tetragonal Ni4YLaAs4 (P4/mmm, #123) | r2SCAN | CIELAB a* − b* 1.0
rhombohedral NiLaO3 | r2SCAN | CIELAB a* − b* -10
tetragonal ordered Mg0.2Cd0.8Cu (P4/m, #83) | r2SCAN | CIELAB a* − b* 16
rhombohedral Zn15CdAg5Cu15Mg4 (R-3m, #166) | r2SCAN | CIELAB a* − b* 22
Ti5N2 (C2/c) | r2SCAN | CIELAB a* − b* -3.0